Calculated properties

Task: estimate the r²SCAN result for Hf5NiBa24O36 (P-3).
Answer: net spin moment 0.0 μB per atom

Q: What does r²SCAN give for Gd3N2Se (P-3m1) (remark: the magnetic order is undecided)?
A: The net spin moment is 0.0 μB per atom.